DFT results

Crystal & Space group & System & Functional & Remark & Result \\
\hline
Ca2Cu & #139 & - & HSE & doubtful & DOS within ~0.2 eV of EF 0.722 states/eV per atom \\
WV2S2Se4 & Cm & - & rVV10 & - & incompressibility 48 GPa \\
Ni2SnSb & R-3m & - & HSE & doubtful: it relaxed to a cell whose proportions differ from the given one's by over 8% & formation energy per atom 0.0 eV per atom \\
Ca8SnGeP2 & I4/mmm & at 3 GPa & r²SCAN & - & average volume per atom 28 Å³ per atom \\